Compound; Symmetry; Case; Method; Remark; Result
trigonal Nb2S2SeTe; P3m1, #156; -; GGA-PBE; -; density of states within about 0.2 eV of the Fermi level 0.908 states/eV per atom
ScAlN2; P4/mmm; +2% uniaxial strain along [100], other dimensions held; WC; -; theoretical smallest direct gap 0.583 eV
cubic BiRuO3; Pm-3m, #221; -; GGA-PBE; doubtful; formation energy -0.6 eV/atom
Ag4AlVO6; F222; +2% uniaxial strain along [010]; GGA-PBE; -; "lattice constant a 7.815 Å; lattice constant b 8.389 Å; lattice constant c 18.41 Å; density 6.665 g/cm³; mean distance to the nearest neighbour 1.986 Å; shortest distance from V to its first shell of neighbours 1.842 Å"
HfZr2TiO8; C222; -3% biaxial strain in the (001) plane; LDA; -; theoretical smallest direct gap 2.839 eV
hexagonal Fe6VGe6; P6/mmm, #191; -; GGA-PBE; -; "lattice constant a 5.012 Å; lattice constant c 8.013 Å"
KYAu10; P6/mmm; -; PET-OMAD-S (machine-learned potential); -; volume 20 Å³/atom
hexagonal ZnSiN2; P-6m2, #187; -; PET-OMAD-S (machine-learned potential); -; elastic constant C44 134.6 GPa
CdGeCS; Pmm2; -; r²SCAN; -; volume 18 Å³/atom
trigonal GaCuSSe; P3m1, #156; under biaxial strain of +1% in the (11-20) plane; PET-OMat-S (machine-learned potential); -; "energy relative to the unstrained cell 1.148 meV/atom; mean in-plane stress, positive in tension 0.876 GPa"
W3Mo; P2/m; -2.4% biaxial strain in the (100) plane, other dimensions held; PET-OMAD-S (machine-learned potential); -; "energy relative to the unstrained cell 38.87 meV/atom; mean in-plane stress, positive in tension -17.58 GPa"
monoclinic ZrCl4; P2/c, #13; uniaxial [010] strain of -1.5%; PBE+D3(BJ); -; "lowest optical phonon at the zone centre (negative if imaginary) 41.84 cm⁻¹; mean electronic relative permittivity 3.402; long-wavelength refractive index (mean over directions) 1.845"